First-principles data

| Formula | Case | Theory | Density of states within about 0.2 eV of the Fermi level [states/eV per atom] |
|---|---|---|---|
| intermetallic MoCr | thin film exposing the (010) face, slab thickness ca. 11 Å, Miller indices {110} in the underlying cubic lattice, Ti substitution at the outermost Cr positions | LDA (VWN) | 0.873 |